Computed values

PBE0-D3(BJ)//ωB97X-D3(BJ) predicts that the gas-phase dissociative ionization e⁻ + Hf(MeCp)(NMe2)3 → Hf(MeCp)(NMe2)2 + NMe2⁺ + 2 e⁻ (remark: not checked against measurements; a ground state's spin is unsure; the ion is taken intact, though it has a lower isomer) has a thermochemical threshold energy at 0 K of 12.42 eV. r²SCAN-D4//ωB97X-D3(BJ) predicts that the gas-phase dissociative electron attachment e⁻ + MgCp(SMe) → MgCp + SMe⁻ (remark: not checked against measurements) has a thermochemical threshold energy at 0 K of 1.41 eV. PBE0-D3(BJ)//ωB97X-D3(BJ) gives the gas-phase dissociative electron attachment e⁻ + AuCl(C2H4) → Au(C2H4) + Cl⁻ (remark: not checked against measurements) a thermochemical threshold energy at 0 K of 1.00 eV. r²SCAN-D4//ωB97X-D3(BJ) predicts that the gas-phase dissociative electron attachment e⁻ + InH3(NHMe2) → InH2(NHMe2) + H⁻ (remark: not checked against measurements) has a thermochemical threshold energy at 0 K of 2.38 eV. PBE0-D3(BJ)//ωB97X-D3(BJ) predicts that the GeClI⁺ + Cl + 2e⁻ channel in electron ionization of gaseous GeCl2I (remark: not checked against measurements) has a thermochemical threshold energy at 0 K of 11.52 eV. B2GP-PLYP-D3(BJ)//ωB97X-D3(BJ) gives the gas-phase dissociative ionization e⁻ + tBuI → tBu + I⁺ + 2 e⁻ (parent molecule: tert-butyl iodide) (remark: this method's mean absolute error is over its lab check's limit) a thermochemical threshold energy at 0 K of 12.52 eV. B2GP-PLYP-D3(BJ)//ωB97X-D3(BJ) gives ion-pair dissociation of gaseous BBr into B⁺ and Br⁻ by electron impact (remark: not checked against measurements) a thermochemical threshold energy at 0 K of 9.50 eV. PBE0-D3(BJ)//ωB97X-D3(BJ) predicts that the dissociative attachment process e + In(SiCl3)Cl2 → Cl⁻ + In(SiCl3)Cl in the gas phase (remark: not checked against measurements) has a thermochemical threshold energy at 0 K of 0.21 eV. ωB97M-V//ωB97X-D3(BJ) gives the gas-phase dissociative ionization e⁻ + ZnMeF → ZnMe⁺ + F + 2 e⁻ (remark: not checked against measurements) a thermochemical threshold energy at 0 K of 12.78 eV. B2GP-PLYP-D3(BJ)//ωB97X-D3(BJ) gives the gas-phase dissociative ionization e⁻ + RuEt(CO) → Ru(CO) + C2H5⁺ + 2 e⁻ (remark: not checked against measurements) a thermochemical threshold energy at 0 K of 10.60 eV. B2GP-PLYP-D3(BJ)//ωB97X-D3(BJ) gives the gas-phase reaction e + GaH(NH3) → Ga(NH3) + H⁺ + 2e (remark: not checked against measurements) a thermochemical threshold energy at 0 K of 16.33 eV. CCSD(T)//ωB97X-D3(BJ) predicts that the gas-phase dissociative ionization e⁻ + HfCpBr → HfCp⁺ + Br + 2 e⁻ (remark: not checked against measurements; a ground state's spin is unsure) has a thermochemical threshold energy at 0 K of 10.81 eV. ωB97M-V//ωB97X-D3(BJ) predicts that the gas-phase dissociative electron attachment e⁻ + CoCp(CO)2 → Co(CO)2⁻ + Cp (remark: not checked against measurements; unsure, as CCSD(T) disagrees; the double hybrid and the other functionals disagree; a ground state's spin is unsure; spin-contaminated) has a thermochemical threshold energy at 0 K of 2.64 eV. B2GP-PLYP-D3(BJ)//ωB97X-D3(BJ) gives the gas-phase ion-pair formation e⁻ + Ir(hfac)(CO) → Ir(CO)⁺ + hfac⁻ + e⁻ (hfac: hexafluoroacetylacetonato) (remark: not checked against measurements) a thermochemical threshold energy at 0 K of 8.49 eV. PBE0-D3(BJ)//ωB97X-D3(BJ) gives the gas-phase ion-pair formation e⁻ + AsO2Cl → AsOCl⁺ + O⁻ + e⁻ (remark: not checked against measurements) a thermochemical threshold energy at 0 K of 11.97 eV. CCSD(T)//ωB97X-D3(BJ) predicts that the reaction Ir(SiH3)(CO)3(g) + e⁻ → Ir(SiH3)(CO)2⁻(g) + CO⁺(g) + e⁻ (remark: not checked against measurements) has a thermochemical threshold energy at 0 K of 13.79 eV. PBE0-D3(BJ)//ωB97X-D3(BJ) gives H atom elimination from AlH2F upon gas-phase electron capture to leave the AlHF⁻ anion (remark: not checked against measurements) a thermochemical threshold energy at 0 K of 2.14 eV. r²SCAN-D4//ωB97X-D3(BJ) predicts that the gas-phase dissociative electron attachment e⁻ + InF2 → InF + F⁻ (remark: not checked against measurements) has a thermochemical threshold energy at 0 K of -0.53 eV. r²SCAN-D4//ωB97X-D3(BJ) gives the GeCl(NH3)⁺ + Cl + 2e⁻ channel in electron ionization of gaseous GeCl2(NH3) (remark: not checked against measurements) a thermochemical threshold energy at 0 K of 10.53 eV. B2GP-PLYP-D3(BJ)//ωB97X-D3(BJ) gives the gas-phase dissociative ionization e⁻ + GeF(OH)2 → GeF(OH) + OH⁺ + 2 e⁻ (remark: not checked against measurements) a thermochemical threshold energy at 0 K of 14.91 eV. PBE0-D3(BJ)//ωB97X-D3(BJ) predicts that the reaction GaH2(PH3)(g) + e⁻ → GaH2⁻(g) + PH3(g) (remark: not checked against measurements) has a thermochemical threshold energy at 0 K of -0.57 eV. B2GP-PLYP-D3(BJ)//ωB97X-D3(BJ) gives the gas-phase dissociative ionization e⁻ + RhOCl → RhCl⁺ + O + 2 e⁻ (remark: not checked against measurements) a thermochemical threshold energy at 0 K of 13.09 eV. ωB97M-V//ωB97X-D3(BJ) predicts that the gas-phase dissociative electron attachment e⁻ + ZrF4(NCMe) → ZrF3(NCMe) + F⁻ (NCMe: acetonitrile) (remark: not checked against measurements) has a thermochemical threshold energy at 0 K of 3.41 eV. r²SCAN-D4//ωB97X-D3(BJ) predicts that the gas-phase dissociative ionization e⁻ + BMe2(AsH3) → BMe2⁺ + AsH3 + 2 e⁻ (remark: not checked against measurements; the neutral has a lower form) has a thermochemical threshold energy at 0 K of 6.66 eV. B2GP-PLYP-D3(BJ)//ωB97X-D3(BJ) gives the gas-phase ion-pair formation e⁻ + CH2(SiMe3)2 → (CH3)3SiCH2Si(CH2)(CH3)2⁺ (rearranged) + H⁻ + e⁻ (parent molecule: bis(trimethylsilyl)methane) (remark: not checked against measurements) a thermochemical threshold energy at 0 K of 9.52 eV. ωB97M-V//ωB97X-D3(BJ) gives the gas-phase ion-pair formation e⁻ + GaCl2(NMe3) → GaCl2⁻ + NMe3⁺ + e⁻ (remark: not checked against measurements) a thermochemical threshold energy at 0 K of 5.82 eV. CCSD(T)//ωB97X-D3(BJ) gives the electron-induced heterolytic cleavage MnO2F → MnOF⁺ + O⁻ in the gas phase (remark: not checked against measurements; some of this molecule's thresholds have a large triples correction; a ground state's spin is unsure; spin-contaminated) a thermochemical threshold energy at 0 K of 13.11 eV. B2GP-PLYP-D3(BJ)//ωB97X-D3(BJ) gives F atom elimination from CF3CH2CHF2 upon gas-phase electron capture to leave the CF3CH2CHF⁻ anion (parent molecule: 1,1,1,3,3-pentafluoropropane) (remark: not checked against measurements) a thermochemical threshold energy at 0 K of 4.32 eV. r²SCAN-D4//ωB97X-D3(BJ) predicts that the gas-phase dissociative ionization e⁻ + EtCp → C5H4⁺ (SMILES [C]1C=CC=C1) + C2H5 + 2 e⁻ (parent molecule: ethylcyclopentadienyl radical) (remark: not checked against measurements) has a thermochemical threshold energy at 0 K of 12.53 eV. B2GP-PLYP-D3(BJ)//ωB97X-D3(BJ) predicts that the gas-phase dissociative ionization e⁻ + SiMe2Cl → SiMeCl⁺ + CH3 + 2 e⁻ (remark: not checked against measurements) has a thermochemical threshold energy at 0 K of 10.86 eV. ωB97M-V//ωB97X-D3(BJ) predicts that gas-phase dissociative attachment (e + Bi(SH)3 → SH⁻ + Bi(SH)2) (remark: not checked against measurements) has a thermochemical threshold energy at 0 K of 0.01 eV. CCSD(T)//ωB97X-D3(BJ) predicts that the HOSO3⁺ + H + 2e⁻ channel in electron ionization of gaseous H2SO4 (parent molecule: sulfuric acid) (remark: not checked against measurements) has a thermochemical threshold energy at 0 K of 16.42 eV.